First-principles data

WCrMn4 (F-43m), Fe substituting for W, 1 in 4; SevenNet-l3i5 (machine-learned potential); substitutional energy 0.9 eV
Ga2Si2O7 (C2/m), (110) surface, 9.7 Å film; MACE-MPA-0 (machine-learned potential); E_surf 0.4 J m-2
CoCu₃Sc₄(110) (P4/mmm), 6.7 Å thin film; DFT-r2SCAN; near-Fermi-level density of states (DOS, window half-width ≈ 0.2 eV) 0.811 states/eV per atom; near-EF spin polarization -2.13 %; largest local magnetic moment (spin contribution) 1.408 Bohr magnetons
PRuSrZn (P4/nmm); r2SCAN+D3(BJ)-ATM; cell volume per atom 22 Å³ per atom
CdZn4S3Se2 (I-4m2), (100) surface, 7.8 Å film; PET-OMat-S (machine-learned potential); E_surf 0.3 J m-2
N₂PW₃ (R32); DFT-HSE06 (remark: doubtful: it includes the strain energy of another functional's geometry); enthalpy of formation 0.1 eV per atom
Hg₂S₅Zn₃(100) (Imm2), 3.9 Å thin film; DFT-PBEsol; calculated Eg 2.0 eV
BiPt₂Sn(11-20) (P-6m2), 4.2 Å thin film; r2SCAN+SOC (remark: doubtful); near-Fermi-level density of states (DOS, window half-width ≈ 0.2 eV) 0.318 states/eV per atom